Simulation summary

Calculations on a neutral Pd vacancy (V_{Pd}) (site 2 of 5) in YTi3Pd12 (P4/mmm) (relative to the pure elements, supercell of 32 atoms) with mBEEF (remark: doubtful: it includes the strain energy of another functional's geometry) yield a formation energy of 2.21 eV.
Calculations on a neutral In-on-Ca antisite defect (In_{Ca}) in Ca2Pt3InGa4 (P-4m2) (relative to the pure elements, supercell of 30 atoms) with r2SCAN yield a formation energy of 2.56 eV.